Relaxed structures from a DFT study of these cases:
- N on O's site with added H near the interface of amorphous HfO2 on amorphous In3GaZn2O8
- N on O's site near the interface of amorphous HfO2 on amorphous In3GaZn2O8

They can include metastable forms and reference structures, such as a clean host or a free molecule. Learned potentials proposed many of the starting structures, and made any amorphous part.

A periodic cell (Ga10HHf40In30NO159Zn20, charge +5, net moment 1 μB), relaxed in r2SCAN:
261
Lattice="11 0 0 0 11 0 0 0 26.6804" pbc="T T T"
O 4.39 5.729 0.348
In 1.735 9.248 0.26
O 5.099 10.986 0.481
Ga 0.843 4.086 0.718
O 3.486 8.258 0.734
In 9.634 1.834 0.921
O 10.516 5.396 0.91
Zn 5.091 1.858 1.031
O 0.418 7.784 1.132
O 7.006 5.295 1.431
Zn 6.919 7.388 1.412
O 7.421 9.659 1.479
O 8.864 7.344 1.603
In 9.623 9.398 1.774
In 1.898 0.95 1.932
O 0.594 2.611 1.893
In 4.881 9.505 1.947
O 0.71 10.214 1.901
O 1.956 5.055 1.958
In 3.665 6.514 2.112
Zn 7.224 0.422 2.253
In 8.887 5.253 2.317
O 9.243 0.412 2.449
O 3.587 2.152 2.367
Zn 5.886 4.117 2.42
Ga 0.739 6.443 2.4
O 6.404 2.269 2.491
O 9.15 3.197 2.764
O 5.408 7.609 2.761
O 3.144 10.415 2.921
Zn 3.012 3.783 3.209
O 2.117 7.303 3.348
O 4.591 5.016 3.502
O 5.792 10.706 3.543
O 10.52 5.878 3.663
In 1.564 9.24 3.677
Zn 4.263 0.884 3.779
Zn 7.732 2.441 3.908
In 10.994 3.393 3.93
O 10.29 9.091 3.897
O 0.689 1.294 4.255
O 7.913 5.62 4.25
In 9.969 0.132 4.461
In 5.824 6.568 4.614
In 9.269 7.376 4.626
O 1.864 3.891 4.748
O 8.025 0.685 4.884
O 7.317 8.068 4.956
In 6.642 9.926 5.287
O 3.54 1.351 5.468
O 7.065 3.112 5.647
O 9.794 3.64 5.651
O 3.929 6.955 5.692
Ga 8.113 4.649 5.842
O 1.88 9.375 5.765
In 2.685 5.294 6.013
In 1.575 1.127 6.162
O 6.36 5.509 6.385
O 4.793 9.703 6.433
O 10.661 0.065 6.527
O 9.996 7.833 6.539
Ga 3.368 8.498 6.507
In 7.702 1.421 6.83
Zn 5.484 3.598 6.777
Ga 4.315 0.44 6.864
Zn 0.292 9.2 6.911
O 7.484 10.357 7.174
O 1.055 5.563 7.263
O 5.647 1.557 7.381
O 3.814 4.264 7.408
In 10.737 3.986 7.506
O 8.828 5.23 7.561
O 2.796 0.367 7.897
O 0.859 2.24 7.921
Zn 6.289 6.381 7.998
Ga 9.292 7.004 7.96
O 8.973 2.25 8.215
O 2.84 8.084 8.259
In 10.385 0.651 8.568
Zn 1.524 6.676 8.743
O 7.687 7.546 8.737
O 6.223 3.786 8.823
O 0.48 9.756 8.88
In 7.116 9.591 9.028
Zn 5.715 1.893 9.323
Zn 2.257 1.954 9.262
O 10.621 7.163 9.332
In 8.165 3.918 9.359
In 4.256 4.542 9.45
In 2.541 9.897 9.443
O 10.249 4.474 9.659
O 5.423 6.382 9.704
O 9.053 10.198 9.659
O 4.007 2.521 9.888
O 6.604 0.415 10.082
O 4.547 9.514 10.115
O 2.667 5.801 10.153
Ga 10.369 8.967 10.23
O 10.48 1.173 10.627
In 3.904 7.531 10.609
O 2.367 0.53 10.719
Ga 9.916 6.064 10.809
O 8.288 2.724 11.13
O 8.126 5.337 11.09
O 2.098 8.442 11.088
In 8.445 0.637 11.176
O 1.661 3.054 11.176
In 10.607 3.152 11.221
In 7.022 7.064 11.154
O 6.888 9.094 11.181
O 9.249 7.758 11.301
Ga 5.528 10.409 11.435
Zn 0.851 0.42 11.893
In 3.51 1.982 11.929
In 2.079 4.919 12.01
O 10.816 9.726 11.998
O 4.032 4.118 12.103
O 10.923 5.328 12.196
O 5.422 1.119 12.369
O 5.117 6.877 12.38
Zn 7.682 3.826 12.534
In 1.281 8.473 12.961
In 9.025 8.906 13.068
O 8.03 10.832 13.075
Ga 4.918 5.224 13.222
N 10.06 2.61 13.255
O 5.103 9.871 13.328
O 2.409 0.844 13.446
O 10.644 1.371 13.476
O 2.164 6.525 13.487
O 7.565 7.6 13.736
O 6.468 4.425 13.78
Zn 5.73 8.117 13.837
O 8.919 2.742 13.867
O 1.354 3.905 14.047
O 10.583 7.679 13.961
Hf 6.226 0.448 14.221
Hf 0.144 5.787 14.282
Zn 3.47 10.354 14.397
H 2.115 4.025 14.641
O 2.305 8.821 14.777
O 4.178 5.253 14.948
Zn 9.558 0.552 15.079
Hf 1.259 1.469 15.059
O 5.195 2.017 15.074
O 9.458 5.295 15.194
Zn 7.949 6.658 15.358
Hf 3.086 6.974 15.405
O 0.244 10.615 15.366
O 7.772 0.284 15.617
O 4.88 7.921 15.568
Hf 5.776 3.958 15.758
O 10.574 2.181 15.936
O 5.244 10.627 15.865
O 1.29 6.056 15.96
O 2.631 0.151 16.148
O 2.48 2.656 16.153
O 7.471 2.85 16.37
O 6.714 5.568 16.406
Hf 9.325 3.701 16.474
Hf 4.231 1.319 16.811
Hf 1.284 9.622 16.779
O 7.655 7.992 16.897
Hf 5.764 8.95 17.12
O 4.667 3.433 17.332
O 2.509 7.887 17.313
O 10.741 8.22 17.377
Hf 7.743 1.042 17.474
O 0.139 4.278 17.576
O 9.433 10.778 17.713
Hf 1.976 3.394 17.934
Hf 0.804 6.522 17.941
O 8.712 4.825 18.033
O 5.847 1.261 18.213
O 9.21 2.222 18.269
Hf 7.069 6.057 18.348
Hf 8.969 8.848 18.312
O 5.31 7.441 18.369
O 4.414 9.921 18.425
O 7.136 10.058 18.412
O 1.234 10.664 18.476
O 3.296 1.908 18.631
O 2.25 5.2 18.793
O 0.834 2.185 19.07
Hf 10.459 0.615 19.278
O 6.002 4.817 19.321
Hf 5.21 3.025 19.445
Hf 3.649 8.173 19.43
Hf 10.061 3.779 19.464
O 8.322 7.264 19.464
O 10.684 5.915 19.568
O 1.507 7.689 19.696
O 10.021 9.487 19.955
Hf 5.85 10.698 20.008
Hf 2.482 0.691 20.094
O 6.838 2.404 20.392
O 8.641 4.583 20.636
O 4.493 1.053 20.675
O 9.802 2.015 20.711
O 3.63 6.6 20.715
O 2.684 9.722 20.716
Hf 1.549 5.781 20.781
O 5.046 9.04 20.855
O 0.608 0.213 21.005
O 0.493 4.016 21.039
O 4.297 3.708 21.134
Hf 9.275 6.404 21.176
Hf 0.672 9.099 21.212
O 7.324 10.637 21.294
O 2.282 1.947 21.693
Hf 7.5 3.45 21.927
O 0.125 7.003 21.89
Hf 0.295 2.151 22.12
O 7.997 7.653 22.078
Hf 4.444 5.5 22.269
O 6.448 5.181 22.379
O 2.281 5.642 22.62
Hf 3.892 9.126 22.614
Hf 4.143 2.155 22.652
Hf 8.184 9.567 22.66
O 1.956 8.579 22.819
O 10.205 9.419 22.771
O 8.905 5.414 23.042
O 4.199 0.028 23.08
O 6.203 2.345 23.169
O 8.906 2.645 23.236
O 4.837 7.381 23.265
O 4.059 4.042 23.634
O 0.589 0.687 23.711
O 0.451 3.272 23.81
Hf 7.271 6.604 23.805
Hf 1.366 6.899 23.9
O 8.619 10.956 24.227
O 7.281 8.668 24.264
O 3.209 1.822 24.531
Hf 9.728 4.23 24.532
Hf 7.516 1.726 24.66
Hf 10.496 10.262 24.695
O 3.75 9.19 24.84
O 6.133 0.207 24.889
O 10.943 5.917 24.924
O 5.762 5.797 24.983
O 2.817 6.318 25.101
Hf 4.131 0.116 25.242
O 0.585 8.515 25.242
Hf 1.184 1.901 25.261
O 8.05 3.526 25.46
O 8.416 6.258 25.481
Hf 3.88 4.317 25.611
Hf 4.511 7.384 25.609
Hf 7.271 9.915 26.079
O 10.858 0.568 26.195
O 10.604 3.133 26.179
O 9.284 9.16 26.213
O 5.324 3.132 26.31
O 2.19 3.496 26.279
Zn 6.775 4.696 26.297
Hf 10.03 7.12 26.364
O 2.399 0.303 26.495
O 7.927 0.977 26.622
O 6.058 8.292 26.562

A periodic cell (Ga10HHf40In30NO159Zn20, charge +5, net moment 1 μB), relaxed in r2SCAN:
261
Lattice="11 0 0 0 11 0 0 0 26.6804" pbc="T T T"
In 1.768 9.266 0.277
O 4.414 5.752 0.359
O 5.123 0.005 0.52
Ga 0.874 4.093 0.733
O 3.513 8.274 0.759
In 9.666 1.839 0.925
O 10.542 5.395 0.893
Zn 5.084 1.875 1.075
O 0.459 7.782 1.141
O 7.03 5.309 1.423
Zn 6.952 7.403 1.438
O 7.462 9.661 1.495
O 8.902 7.351 1.634
In 9.672 9.403 1.779
O 0.626 2.625 1.904
O 0.758 10.209 1.926
In 1.918 0.959 2.005
O 1.988 5.064 1.97
In 4.898 9.521 1.978
In 3.692 6.526 2.124
Zn 7.252 0.426 2.255
In 8.916 5.242 2.295
O 9.287 0.415 2.437
O 3.608 2.162 2.439
Zn 5.922 4.138 2.439
Ga 0.779 6.452 2.416
O 6.44 2.285 2.474
O 9.19 3.193 2.742
O 5.427 7.624 2.776
O 3.176 10.421 2.985
Zn 3.044 3.809 3.265
O 2.149 7.302 3.382
O 4.618 5.039 3.509
O 10.553 5.858 3.65
O 5.819 10.718 3.562
In 1.608 9.236 3.729
Zn 4.294 0.889 3.844
Zn 7.774 2.442 3.876
In 0.038 3.41 3.926
O 10.342 9.105 3.903
O 0.78 1.29 4.234
O 7.939 5.62 4.213
In 10.02 0.163 4.436
In 5.827 6.595 4.632
In 9.28 7.376 4.557
O 8.063 0.687 4.837
O 1.878 3.955 4.788
O 7.342 8.077 4.918
In 6.692 9.932 5.293
O 3.608 1.351 5.552
O 7.066 3.095 5.592
O 9.825 3.624 5.627
Ga 8.115 4.632 5.792
O 3.943 7.009 5.779
O 1.939 9.399 5.838
In 2.68 5.359 6.074
In 1.626 1.091 6.175
O 6.359 5.484 6.322
O 10.682 0.101 6.486
O 10.053 7.794 6.45
O 4.886 9.738 6.538
Ga 3.439 8.56 6.616
Zn 5.476 3.579 6.742
In 7.72 1.428 6.777
Zn 0.249 9.222 6.852
Ga 4.386 0.476 6.979
O 7.617 10.36 7.139
O 3.78 4.209 7.394
O 1.118 5.641 7.409
O 5.726 1.584 7.481
In 10.789 4.033 7.47
O 8.857 5.201 7.484
O 0.87 2.255 7.877
Ga 9.284 6.99 7.85
O 2.848 0.357 7.978
Zn 6.35 6.173 8.045
O 8.976 2.24 8.163
O 3.025 8.192 8.439
In 10.363 0.675 8.554
O 7.679 7.493 8.567
O 6.245 3.939 8.651
O 0.404 9.804 8.786
Zn 1.504 6.809 8.924
In 7.189 9.482 8.939
Zn 2.298 2.031 9.186
In 8.172 3.9 9.275
O 10.491 7.132 9.276
In 4.26 4.534 9.414
Zn 5.876 1.946 9.461
O 10.199 4.442 9.634
In 2.376 9.947 9.551
O 9.042 10.128 9.74
O 5.498 6.255 9.775
O 4.076 2.509 9.882
O 6.368 0.141 10.02
O 2.799 5.935 10.185
Ga 10.466 8.902 10.271
In 4.113 7.622 10.493
O 10.26 1.329 10.598
O 2.091 0.673 10.673
O 7.489 2.532 10.768
Ga 9.845 6.078 10.765
O 1.306 8.261 10.791
O 6.223 8.739 10.783
O 1.726 3.2 11.011
In 8.289 0.621 11.071
O 8.126 5.213 11.123
O 3.771 9.558 11.124
In 10.718 3.257 11.244
O 9.121 7.76 11.309
In 7.017 6.943 11.356
Ga 5.432 10.356 11.528
Zn 0.638 0.476 11.881
In 3.483 1.98 11.876
In 2.135 4.999 11.946
O 10.935 5.378 12.099
O 10.694 9.81 12.148
O 4.019 4.083 12.169
Zn 7.243 3.61 12.279
O 5.378 1.113 12.371
O 5.033 6.863 12.471
O 7.704 10.583 12.78
In 1.202 8.424 12.855
N 9.722 2.522 13.034
In 9.017 8.894 13.118
Ga 4.861 5.218 13.285
O 2.354 0.986 13.417
O 10.451 1.391 13.359
O 8.514 2.526 13.514
O 2.103 6.486 13.466
O 5.113 9.972 13.6
O 7.467 7.578 13.656
O 6.451 4.417 13.765
O 1.132 3.867 13.891
O 10.526 7.594 13.948
Zn 5.613 8.152 13.857
Hf 6.324 0.499 14.216
Hf 0.234 5.704 14.231
H 8.716 4.7 14.261
Zn 3.294 10.477 14.278
O 2.301 8.789 14.606
Hf 1.196 2.062 14.75
O 9.278 5.1 14.951
O 4.185 5.309 15.022
O 5.111 1.993 15.07
Zn 9.85 0.489 15.252
Zn 7.726 6.732 15.342
O 8.046 0.224 15.376
Hf 3.066 7.034 15.408
O 0.609 10.906 15.384
O 4.869 7.989 15.636
O 10.469 2.346 15.754
Hf 5.689 3.914 15.763
O 1.262 6.064 15.94
O 2.464 2.432 16.209
O 5.83 10.845 16.195
O 7.384 2.732 16.308
O 3.13 10.748 16.252
O 6.764 5.473 16.419
Hf 9.179 3.614 16.608
Hf 1.441 9.75 16.763
Hf 4.32 1.238 16.887
O 7.656 7.975 16.9
Hf 5.782 8.963 17.183
Hf 7.68 0.837 17.305
O 2.544 7.875 17.285
O 4.631 3.434 17.362
O 10.795 8.227 17.367
O 0.147 4.236 17.553
O 9.478 10.75 17.627
Hf 2.011 3.361 17.927
Hf 0.855 6.551 17.935
O 8.756 4.879 18.062
O 9.158 2.177 18.193
O 5.916 1.285 18.341
Hf 9.047 8.814 18.306
Hf 7.071 6.071 18.37
O 5.362 7.431 18.442
O 4.499 9.923 18.513
O 7.215 10.025 18.472
O 1.285 10.724 18.477
O 3.325 1.893 18.68
O 2.269 5.178 18.792
O 0.83 2.206 19.069
Hf 10.464 0.612 19.254
O 6.04 4.807 19.331
Hf 5.234 3.025 19.498
Hf 10.118 3.772 19.47
O 8.363 7.256 19.469
Hf 3.712 8.183 19.504
O 10.733 5.913 19.566
O 1.563 7.697 19.702
O 10.061 9.508 19.926
Hf 2.504 0.705 20.144
Hf 5.907 10.741 20.058
O 6.831 2.437 20.505
O 8.678 4.567 20.633
O 4.514 1.057 20.738
O 9.82 2.011 20.674
O 3.666 6.59 20.737
O 2.708 9.736 20.748
Hf 1.585 5.771 20.776
O 5.081 9.062 20.921
O 0.611 0.218 21
O 0.502 4.015 21.056
O 4.295 3.724 21.167
Hf 9.311 6.385 21.178
Hf 0.703 9.101 21.225
O 7.376 10.657 21.342
O 2.287 1.951 21.738
O 0.154 7.008 21.882
Hf 7.544 3.486 21.986
Hf 0.285 2.141 22.141
O 8.048 7.638 22.095
Hf 4.461 5.51 22.312
O 6.465 5.206 22.394
O 2.296 5.641 22.627
Hf 4.17 2.169 22.687
Hf 3.915 9.152 22.662
Hf 8.218 9.553 22.683
O 1.976 8.591 22.835
O 10.24 9.418 22.773
O 8.921 5.374 23.042
O 4.229 0.049 23.125
O 6.234 2.37 23.227
O 8.976 2.617 23.243
O 4.834 7.396 23.302
O 0.615 0.685 23.722
O 4.081 4.051 23.667
O 0.492 3.27 23.823
Hf 7.309 6.6 23.828
Hf 1.399 6.903 23.907
O 8.653 10.935 24.246
O 7.306 8.657 24.28
Hf 9.774 4.222 24.547
O 3.238 1.832 24.563
Hf 7.559 1.71 24.672
Hf 10.533 10.255 24.708
O 6.169 0.201 24.918
O 10.971 5.921 24.916
O 3.766 9.21 24.879
O 5.793 5.807 24.997
O 2.842 6.326 25.115
Hf 4.165 0.134 25.284
Hf 1.219 1.896 25.28
O 0.618 8.513 25.258
O 8.076 3.525 25.451
O 8.46 6.259 25.487
Hf 3.897 4.331 25.64
Hf 4.541 7.396 25.628
Hf 7.311 9.909 26.098
O 10.892 0.555 26.206
O 10.635 3.124 26.187
O 9.319 9.152 26.225
O 2.21 3.504 26.293
Zn 6.793 4.677 26.303
O 5.33 3.148 26.355
Hf 10.073 7.12 26.372
O 2.432 0.327 26.533
O 7.964 0.975 26.631
O 6.087 8.3 26.581

A periodic cell (Ga10HHf40In30NO159Zn20, charge +5, net moment 1 μB), relaxed in r2SCAN:
261
Lattice="11 0 0 0 11 0 0 0 26.6804" pbc="T T T"
In 1.768 9.281 0.278
O 4.412 5.772 0.352
O 5.117 0.023 0.519
Ga 0.873 4.105 0.739
O 3.516 8.289 0.754
In 9.666 1.853 0.932
O 10.538 5.404 0.887
Zn 5.085 1.892 1.08
O 0.467 7.788 1.133
O 7.033 5.33 1.427
Zn 6.953 7.425 1.443
O 7.463 9.677 1.493
O 8.906 7.367 1.62
In 9.675 9.416 1.782
O 0.629 2.637 1.907
O 0.758 10.218 1.924
In 1.915 0.97 2.015
O 1.994 5.083 1.96
In 4.894 9.539 1.978
In 3.698 6.542 2.126
Zn 7.257 0.442 2.264
In 8.921 5.261 2.301
O 9.292 0.425 2.437
O 3.609 2.174 2.441
Zn 5.933 4.155 2.447
Ga 0.786 6.468 2.417
O 6.453 2.306 2.463
O 9.198 3.211 2.745
O 5.427 7.643 2.776
O 3.172 10.432 2.986
Zn 3.051 3.827 3.259
O 2.155 7.321 3.38
O 4.625 5.057 3.506
O 10.558 5.88 3.646
O 5.814 10.741 3.552
In 1.606 9.251 3.741
Zn 4.284 0.901 3.851
Zn 7.778 2.466 3.876
In 0.04 3.414 3.943
O 10.345 9.117 3.904
O 0.779 1.292 4.243
O 7.954 5.633 4.222
In 10.015 0.171 4.448
In 5.831 6.612 4.641
In 9.288 7.39 4.57
O 8.061 0.711 4.825
O 1.881 3.985 4.769
O 7.348 8.1 4.886
In 6.689 9.95 5.276
O 3.591 1.343 5.556
O 7.08 3.116 5.59
O 9.841 3.633 5.649
Ga 8.132 4.646 5.804
O 3.935 7.023 5.778
O 1.94 9.42 5.85
In 2.663 5.376 6.074
In 1.623 1.056 6.191
O 6.378 5.509 6.327
O 10.675 0.101 6.502
O 10.084 7.788 6.456
O 4.893 9.742 6.535
Ga 3.442 8.572 6.629
Zn 5.481 3.601 6.723
In 7.727 1.444 6.777
Zn 0.253 9.232 6.884
Ga 4.387 0.479 6.983
O 7.629 10.373 7.1
O 5.721 1.606 7.444
O 3.782 4.223 7.37
O 1.114 5.632 7.431
In 10.787 4.022 7.523
O 8.877 5.192 7.508
O 0.869 2.242 7.889
Ga 9.312 6.984 7.856
O 2.861 0.352 7.997
Zn 6.353 6.17 8.069
O 8.974 2.232 8.187
O 7.696 7.494 8.517
O 3.03 8.2 8.451
In 10.379 0.687 8.587
O 6.241 3.941 8.627
O 0.426 9.815 8.813
Zn 1.507 6.821 8.934
In 7.194 9.475 8.882
Zn 2.274 2.027 9.204
In 8.166 3.916 9.286
O 10.504 7.131 9.294
Zn 5.826 1.974 9.425
In 4.243 4.552 9.39
In 2.403 9.947 9.594
O 10.194 4.408 9.712
O 9.049 10.15 9.69
O 5.489 6.227 9.793
O 6.335 0.157 9.92
O 4.029 2.543 9.893
O 2.787 5.94 10.189
Ga 10.464 8.913 10.289
In 4.124 7.634 10.505
O 6.186 8.691 10.646
O 2.068 0.68 10.68
O 10.233 1.372 10.661
O 7.433 2.559 10.745
Ga 9.825 6.08 10.778
O 1.329 8.274 10.816
In 8.253 0.658 10.975
O 1.635 3.18 11.126
O 8.106 5.223 11.128
O 3.817 9.583 11.177
O 9.115 7.78 11.305
In 10.621 3.275 11.443
In 7.019 6.968 11.396
Ga 5.539 10.344 11.476
Zn 0.614 0.48 11.898
In 3.427 1.994 11.891
In 2.085 5.025 11.94
O 10.889 5.386 12.145
O 10.671 9.814 12.13
O 3.956 4.091 12.2
Zn 7.223 3.603 12.279
O 5.316 1.113 12.366
O 5.013 6.904 12.49
O 7.426 10.471 12.463
In 1.182 8.409 12.881
In 8.98 8.95 13.132
N 9.462 2.318 13.188
Ga 4.833 5.243 13.259
O 2.269 0.98 13.419
O 10.295 1.285 13.45
O 8.173 2.025 13.418
O 2.112 6.47 13.486
O 7.457 7.547 13.619
O 6.421 4.419 13.727
O 5.147 10.012 13.725
O 10.514 7.621 13.948
Zn 5.642 8.17 13.901
O 0.917 3.803 13.951
Hf 6.394 0.541 14.068
Zn 3.302 10.493 14.228
Hf 0.137 5.71 14.291
O 2.319 8.792 14.624
Hf 1.096 2.002 14.783
O 8.384 10.276 14.836
O 5.133 1.982 15.035
O 4.219 5.304 15.029
O 9.399 5.231 15.176
Zn 7.91 6.604 15.242
Hf 3.072 7.006 15.386
O 0.699 10.883 15.425
H 8.137 9.626 15.525
Zn 9.868 0.303 15.582
Hf 5.736 3.918 15.69
O 4.86 8.013 15.666
O 10.36 2.184 15.856
O 1.299 6.062 15.967
O 2.445 2.406 16.188
O 7.461 2.629 16.246
O 3.296 10.729 16.235
O 6.217 10.976 16.183
O 6.811 5.461 16.392
Hf 9.225 3.721 16.519
O 7.693 8.107 16.766
Hf 1.58 9.743 16.76
Hf 4.373 1.294 16.855
Hf 5.799 9.023 17.149
O 4.72 3.418 17.318
O 2.589 7.869 17.311
O 10.819 8.269 17.368
Hf 7.642 0.991 17.516
O 0.098 4.177 17.527
O 9.409 10.778 17.507
Hf 1.967 3.353 17.899
Hf 0.867 6.597 17.927
O 8.669 4.752 18.113
O 9.134 2.15 18.323
Hf 7.049 6.054 18.337
Hf 9.035 8.815 18.278
O 5.894 1.316 18.419
O 5.428 7.49 18.416
O 4.522 9.952 18.497
O 1.307 10.739 18.45
O 7.236 10.058 18.566
O 3.335 1.937 18.656
O 2.244 5.155 18.775
O 0.836 2.197 19.077
Hf 10.472 0.614 19.25
O 5.972 4.876 19.339
O 8.376 7.244 19.398
Hf 5.2 3.077 19.519
Hf 10.079 3.75 19.471
O 10.723 5.908 19.528
Hf 3.728 8.182 19.486
O 1.565 7.704 19.695
O 10.052 9.56 19.877
Hf 2.514 0.725 20.121
Hf 5.89 10.72 20.106
O 6.815 2.519 20.504
O 4.508 1.08 20.739
O 9.838 1.986 20.703
O 8.683 4.571 20.661
O 3.67 6.585 20.7
O 2.721 9.743 20.72
Hf 1.571 5.76 20.757
O 5.079 9.044 20.926
O 0.629 0.217 20.98
O 0.492 4.021 21.055
O 4.26 3.748 21.177
Hf 9.308 6.394 21.162
Hf 0.71 9.111 21.207
O 7.339 10.707 21.407
O 2.289 1.957 21.728
O 0.143 7.018 21.853
Hf 7.532 3.52 22.017
Hf 0.3 2.15 22.147
O 8.044 7.654 22.064
Hf 4.445 5.537 22.314
O 6.451 5.231 22.398
O 2.289 5.668 22.609
Hf 4.164 2.185 22.693
Hf 3.899 9.169 22.665
Hf 8.22 9.564 22.687
O 1.962 8.61 22.817
O 10.243 9.436 22.751
O 8.915 5.391 23.041
O 4.229 0.063 23.121
O 6.223 2.387 23.234
O 8.966 2.634 23.258
O 4.813 7.416 23.297
O 0.626 0.694 23.721
O 4.073 4.074 23.668
O 0.489 3.282 23.827
Hf 7.315 6.613 23.827
Hf 1.394 6.918 23.905
O 8.658 10.943 24.248
O 7.318 8.661 24.275
O 3.239 1.846 24.563
Hf 9.768 4.234 24.555
Hf 7.558 1.72 24.677
Hf 10.539 10.266 24.702
O 6.17 0.205 24.916
O 10.97 5.935 24.907
O 3.754 9.226 24.874
O 5.797 5.832 24.994
O 2.838 6.342 25.105
O 0.623 8.527 25.249
Hf 4.165 0.148 25.288
Hf 1.217 1.907 25.286
O 8.067 3.539 25.455
O 8.464 6.263 25.484
Hf 3.892 4.345 25.642
Hf 4.538 7.413 25.63
Hf 7.319 9.923 26.1
O 10.889 0.564 26.201
O 10.632 3.133 26.189
O 9.324 9.164 26.221
O 2.206 3.517 26.292
Zn 6.789 4.697 26.308
O 5.325 3.165 26.354
Hf 10.074 7.132 26.373
O 2.429 0.342 26.531
O 7.967 0.987 26.628
O 6.089 8.317 26.573
